NaAg7O4 in R-3m
functional: MACE-MPA-0 (machine-learned potential)
lowest optical phonon at the zone centre (negative if imaginary): -41.81 cm⁻¹

ilmenite-type ZnTiO3 in No. 148
functional: GLLB-SC
calculated smallest direct gap: 5.236 eV
experimental value: band gap = 3.1 eV

rhombohedral PbSnO2 in No. 160
functional: r2SCAN
calculated band gap: 1.5 eV

cubic Cr6Cu2CN in No. 225
functional: r2SCAN
density of states within about 0.2 eV of the Fermi level: 1.267 states/eV per atom